DFT results

Q: What does r²SCAN give for ZrTaC2 in P4/mmm?
A: The field gradient Vzz (Zr) is 1.04 ×10²¹ V/m², the field gradient's asymmetry (Zr) is 0.00, the quadrupole coupling size (Zr) is 4.42 MHz, the highest NQR line (Zr) is 1.33 MHz, the field gradient Vzz (Ta) is -7.61 ×10²¹ V/m² and the field gradient's asymmetry (Ta) is 0.00.

Task: estimate the r²SCAN result for Ti2SiAs3 in P-4m2, #115.
Answer: field gradient Vzz (Ti) 1.42 ×10²¹ V/m², field gradient's asymmetry (Ti) 0.13, quadrupole coupling size (Ti) 8.49 MHz, highest NQR line (Ti) 1.82 MHz, field gradient Vzz (Si) -6.59 ×10²¹ V/m² and field gradient's asymmetry (Si) 0.00

Task: estimate the r²SCAN result for Ga2Co2V3 in R-3m, #166.
Answer: field gradient Vzz (Co) 0.12 ×10²¹ V/m², field gradient's asymmetry (Co) 0.00, quadrupole coupling size (Co) 1.25 MHz, highest NQR line (Co) 0.268 MHz, field gradient Vzz (Ga) 3.39 ×10²¹ V/m² and field gradient's asymmetry (Ga) 0.00

Task: estimate the r²SCAN+rVV10 result for ULiCsTe3 in Cmcm, #63.
Answer: field gradient Vzz (Cs) 3.85 ×10²¹ V/m², field gradient's asymmetry (Cs) 0.00, quadrupole coupling size (Cs) 0.320 MHz, highest NQR line (Cs) 0.068 MHz, field gradient Vzz (Li) -0.041 ×10²¹ V/m² and field gradient's asymmetry (Li) 0.87

Q: What does r²SCAN give for Ir3Y2Si in R-3m, #166?
A: The field gradient Vzz (Y) is 2.91 ×10²¹ V/m², the field gradient's asymmetry (Y) is 0.00, the field gradient Vzz (Si) is -1.80 ×10²¹ V/m² and the field gradient's asymmetry (Si) is 0.00.

Q: What does r²SCAN give for CaCuRhF6 in P42nm?
A: The field gradient Vzz (Ca) is 2.24 ×10²¹ V/m², the field gradient's asymmetry (Ca) is 0.08, the quadrupole coupling size (Ca) is 2.21 MHz, the highest NQR line (Ca) is 0.473 MHz, the field gradient Vzz (Cu) is 1.02 ×10²¹ V/m² and the field gradient's asymmetry (Cu) is 0.87.

Q: What does r²SCAN give for SnCa2O4 in Pbam, #55?
A: The field gradient Vzz (Ca) is -3.12 ×10²¹ V/m², the field gradient's asymmetry (Ca) is 0.58, the quadrupole coupling size (Ca) is 3.08 MHz, the highest NQR line (Ca) is 0.636 MHz, the field gradient Vzz (Sn) is -13.1 ×10²¹ V/m² and the field gradient's asymmetry (Sn) is 0.77.

Q: What does r²SCAN+rVV10 give for AgS2IO8 in C2/m, #12?
A: The field gradient Vzz (I) is -220 ×10²¹ V/m², the field gradient's asymmetry (I) is 0.09, the quadrupole coupling size (I) is 3655 MHz and the highest NQR line (I) is 1095 MHz.

Task: estimate the r²SCAN result for Sn6InRu4 in I-42m, #121.
Answer: field gradient Vzz (Ru) 10.4 ×10²¹ V/m², field gradient's asymmetry (Ru) 0.27, quadrupole coupling size (Ru) 115 MHz, highest NQR line (Ru) 34.1 MHz, field gradient Vzz (In) 11.6 ×10²¹ V/m² and field gradient's asymmetry (In) 0.00

Task: estimate the r²SCAN result for IrGe13Si17P in Pm, #6.
Answer: field gradient Vzz (P) -4.59 ×10²¹ V/m² and field gradient's asymmetry (P) 0.25

Task: estimate the r²SCAN+rVV10 result for Bi8PdBa4 in Pmm2, #25.
Answer: field gradient Vzz (Pd) -0.85 ×10²¹ V/m², field gradient's asymmetry (Pd) 0.85, quadrupole coupling size (Pd) 13.6 MHz and highest NQR line (Pd) 3.69 MHz

Task: estimate the r²SCAN result for Ni3MgLa2Sb4 in P-4m2, #115.
Answer: field gradient Vzz (La) 2.69 ×10²¹ V/m², field gradient's asymmetry (La) 0.37, quadrupole coupling size (La) 13.4 MHz, highest NQR line (La) 2.83 MHz, field gradient Vzz (Mg) -0.36 ×10²¹ V/m² and field gradient's asymmetry (Mg) 0.00

Task: estimate the r²SCAN+U+rVV10 result for SnFe2Br6Cl2 in P-3, #147.
Answer: field gradient Vzz (Fe) -4.92 ×10²¹ V/m², field gradient's asymmetry (Fe) 0.00, field gradient Vzz (Sn) -0.45 ×10²¹ V/m², field gradient's asymmetry (Sn) 0.00, field gradient Vzz (Br) 23.2 ×10²¹ V/m² and field gradient's asymmetry (Br) 0.68

Task: estimate the r²SCAN result for Pd15MnSb4 in P4/mmm, #123.
Answer: field gradient Vzz (Mn) 1.16 ×10²¹ V/m², field gradient's asymmetry (Mn) 0.00, quadrupole coupling size (Mn) 9.23 MHz and highest NQR line (Mn) 2.77 MHz

Task: estimate the r²SCAN+U+rVV10 result for CrAgCs2I6 in Fm-3m, #225.
Answer: field gradient Vzz (Cr) 0.31 ×10²¹ V/m², field gradient's asymmetry (Cr) 0.00, quadrupole coupling size (Cr) 1.12 MHz, highest NQR line (Cr) 0.558 MHz, field gradient Vzz (I) 51.8 ×10²¹ V/m² and field gradient's asymmetry (I) 0.00

Task: estimate the r²SCAN+rVV10 result for AuPClF3 in Pnma, #62.
Answer: field gradient Vzz (P) -12.4 ×10²¹ V/m², field gradient's asymmetry (P) 0.01, field gradient Vzz (Cl) 15.7 ×10²¹ V/m², field gradient's asymmetry (Cl) 0.02, quadrupole coupling size (Cl) 31.1 MHz and highest NQR line (Cl) 15.5 MHz